| Crystal | Space group | Case | Method | Remark | Result |
|---|---|---|---|---|---|
| In4CuNi | - | (101)-oriented slab, about 7 Å thick ({111} on the underlying cubic axes), with Au for the outermost In | HISS | - | vacuum work function 4.9 eV |
| Pb3SeTe2 (1 1 0) | P4/nmm | 9.6 Å film | r2SCAN meta-GGA | doubtful: the k-mesh, or the interpolation on it, may be too coarse | surface energy γ 0.2 J m⁻² |
| Al2Cu3Pt2 | R3m | - | HSE06 hybrid DFT | - | calculated band gap Eg 0.0 eV |
| Pt3CaP | C2/m | neutral Va_{Pt} (12-fold site), 30-atom cell, from the pure elements | r²SCAN+SOC | doubtful: it includes the strain energy of another functional's geometry | E_form 1.3 eV |
| Ca2Cu3Zn | P63/mmc | - | DFT (PBEsol) | - | electronic DOS in a window of about ±0.4 eV centered on the Fermi energy 0.548 states/eV per atom; Hill-averaged shear modulus GH 32.58 GPa; VRH Young's modulus 84.30 GPa; elastic tensor component C11 112.4 GPa; elastic tensor component C12 42.62 GPa; elastic tensor component C13 45.31 GPa |
| ZnCu8La3 | P3m1 | neutral Va_{La} (next to 12 Cu and 4 La), 36-atom cell, from the pure elements | HSE06 hybrid DFT | doubtful: it includes the strain energy of another functional's geometry | E_form 0.3 eV |
| Cu2Ni2Ru (11-20) | R-3m | 8.9 Å film | DFT (PBEsol) | - | surface energy γ 2.5 J m⁻² |
| Ge4RuP4 | P1 | As_{P} (site 4 of 4), 1 in 16 | DFT-LDA | - | calculated max. energy gap near EF 0.882 eV; calculated occupied-unoccupied gap 0.882 eV |